Calculated properties

Cs4TeHI (100) in I4mm, 14.1 Å film; HSEsol; electron affinity: 1.3 eV
ScSe2, (001) slab, about 10 Å thick, with Te for the outermost Se; TASK; electron affinity: 3.4 eV
GaInAsSb (110) in P222_1, 13.0 Å film; r2SCAN; electron affinity: 4.0 eV
Rb2LiRhBr6 in P-3m1, (10-10) surface, 18.9 Å film; r²SCAN+rVV10; electron affinity: 3.8 eV
ordered Cs0.2Rb0.8I (11-20) in R-3m, 10.4 Å film; r2SCAN; electron affinity: 1.4 eV
RuSr2H6 (111) in Fm-3m, 13.0 Å film; PBEsol; electron affinity: 1.2 eV
CrAsTe (100) in Pca2_1, 6.3 Å film; LDA; electron affinity: 4.8 eV
wolframite TaInO4 (001) in P2/c, 5.2 Å film; LDA; electron affinity: 4.5 eV
MoCuO4-III (100) in P-1, 9.3 Å film; r2SCAN (remark: not the ground state); electron affinity: 5.0 eV
TbSeO3Cl (010) in Pnma, 3.5 Å film; r2SCAN; electron affinity: 4.3 eV
Al2Ga3P4Sb (010) in Cm, 5.9 Å film; LDA; electron affinity: 5.1 eV
BiSbSeTe2 in Cm, free-standing 2D crystal, 2 layers; LDA (remark: doubtful); electron affinity: 5.4 eV
Pb4CdS5 in Immm, (100) surface, 4.1 Å film; rev-vdW-DF2 (remark: doubtful: the cells may differ in a second way, such as a distortion that only some of them made, so their differences needn't come from the stated change); electron affinity: 3.3 eV
HfO2 in C2/m, (100) surface, 10.3 Å film; HSE06; electron affinity: 2.5 eV; vs measured: HfO2 (phase not stated): electron affinity = 2.7 eV
BiIrS (100) in Pca2_1, 6.1 Å film; r²SCAN+rVV10+SOC; electron affinity: 4.4 eV
AgOF, (010) film, about 10 Å thick (on the ordered crystal's own axes), with Au for the outermost Ag; HSE06; electron affinity: 6.1 eV